First-principles data

SiBrCl$_{3}$ adsorbed on the (131) surface of C54-phase TiSi$_{2}$ with mixed Si/Ti termination (lattice parameters a < b < c) by rev-vdW-DF2 -> zero-point energy change on adsorption (ΔZPE) 0 eV, net charge of the adsorbed species by Bader analysis -0.19 e, ΔΦ$_{ads}$ at an area of 1.11 nm² per adsorbate -0.40 eV, harmonic ν$_{max}$ of the adsorbate 588 cm⁻¹
substrate-free ZrO$_{2}$ film with a thickness of 6 cation layers, cut parallel to the (001) plane of the polar Pca21 crystal, polar axis [001], (1×2) surface cell of 53 Å² with 3 × (OH⁻ adsorbed on the P+ surface, H⁺ on the P− surface) by one-shot HSE06 on r2SCAN+rVV10 orbitals and geometries (remark: not checked against measurements; sensitive to the arrangement of H; the k-mesh can miss a band edge) -> χ (bulk CBM, P⁺ surface) 2.38 eV, electron affinity χ of the negatively poled surface, referenced to the bulk conduction band minimum 1.87 eV
Si-terminated fluorite NiSi2(111) with a flat, clean surface, termination whose next layer down is (Ni) at a depth of 0.78 Å, periodic surface cell of 151 Å² by DFT (r2SCAN) (remark: not checked against measurements) -> k∥-conserving fraction of electron reflection 1, interband reflection fraction for electrons 0.23
amorphous Si2N2O with 1.7 NH2, 3.4 OH and 3.4 NH per nm², reaction O-H* + Si3H8 → O-SiH2(SiH3)* + SiH4, 1.18 nm² cell by r2SCAN+rVV10 (remark: not checked against measurements; its edge-sharing tetrahedra may be unusually reactive; one patch of a glass that a learned potential made; the slab has a lower form) -> reaction energy from the separated reactants to the adsorbed products -1.19 eV, energy of the separated products relative to the separated reactants -1.14 eV, desorption energy E$_{des}$ of the gas-phase product 0.05 eV
quartz (silica) [P3$_{2}$21, #154], C$_{\mathrm{Si}}$–Cu$_{\mathrm{i}}$ complex, lowest-energy structure taken separately for each charge by HSEsol (remark: not checked against measurements) -> Ω$_{rel}$ for q = +2 with E$_{F}$ at the valence-band maximum -14.5 Å³, relaxation volume (charge state +2, electron reservoir at the CBM) 18.8 Å³
Hf$_{0.5}$Zr$_{0.5}$O$_{2}$ in the polar orthorhombic Pca2_1 structure with Nb replacing 12.5% of the cations and 3.12% of the cation sites left empty for charge compensation, cell and ions relaxed to zero stress, single Zr$_{14}$Hf$_{13}$Nb$_{4}$O$_{64}$ SQS cell, single-domain state, 1 along the long axis, 3 along P measured from the fluorite phase by hybrid DFT (HSE06) (remark: not checked against measurements) -> C11 253 GPa, C22 356 GPa, C33 357 GPa, C23 106 GPa, C13 57 GPa, C12 87 GPa
a shorted capacitor of tetragonal (P4mm) KNbO3 (001) between Au(001) electrodes, 17 cation planes thick, ending in NbO2, fcc Au strained to fit the film, abrupt single-domain model by LDA on r2SCAN+rVV10 geometries (remark: the same calculation in HSE06 missed its lab check; sensitive to the k-mesh; carriers spilled into the film in r2SCAN+rVV10, so barriers and fields reflect a pinned band edge, not the interface) -> electron Schottky barrier height with polarization pointing away from the interface -0.33 eV, electron barrier Φ$_{e}$ at the interface with positive bound polarization charge -0.37 eV, p-type SBH (polarization away from the interface) 1.84 eV, hole injection barrier at the electrode to which the polarization points 1.88 eV
clean Si(001)-2×1, band of the torsion of SiH2 bonded to Si (mixed with the rock of SiH2 bonded to Ge and Si; Ge-Si stretch of SiH2 bonded to Ge and Si; the higher in wavenumber of 2 such; one mode per cell) at the reacting site after the step Si2H6(g) → Si2H5* + H* (at the two atoms of one dimer (bare Si and bare Ge)), 2.4 nm² cell by rev-vdW-DF2 (remark: not checked against measurements; the product may have lower forms) -> IR intensity per cell from the dynamic dipole normal to the surface 1.3 km/mol